Computed values

Crystal & Case & Theory & Remark & Result \\
\hline
single H at an O vacancy in amorphous In-Ga-Sn-Zn-O with atomic ratio In:Ga:Sn:Zn = 2:1:1:2 & 12 sampled electron trap sites, EF at the CBM & r²SCAN & a learned potential made the glass; not checked against measurements & fraction of sites with stable charge state +1 100 % \\
an O vacancy holding one H in amorphous Al-Sn-Zn oxide (Al:Sn:Zn = 1:2:4) & 6 sampled sites that can trap electrons, Fermi level at the conduction band minimum & DD-PBE0 & a learned potential made the glass; not checked against measurements & fraction of sites with stable charge state +1 67 %; fraction of sites with stable charge state -1 33 % \\
H_i defect in amorphous In-Ge oxide, cation ratio In:Ge = 5:1 & 18 sampled electron trap sites, EF at the CBM & HSE06 & a learned potential made the glass; not checked against measurements & fraction of sites with stable charge state +1 100 % \\
interstitial H in amorphous In-W oxide (In:W = 14:1) & 17 sampled sites that can trap electrons, Fermi level at the conduction band minimum & HSE06 (relaxed in HSE06) & a learned potential made the glass; not checked against measurements; single trapped electrons weren't searched, and may be lower in hybrids & fraction of sites with stable charge state +1 100 % \\
interstitial hydrogen in amorphous indium tungsten zinc oxide (In:W:Zn = 3:1:2) & 18 sampled electron trap sites, EF at the CBM & r²SCAN & a learned potential made the glass; not checked against measurements; single trapped electrons weren't searched, and may be lower in hybrids & fraction of sites with stable charge state +1 83 %; fraction of sites with stable charge state -1 17 % \\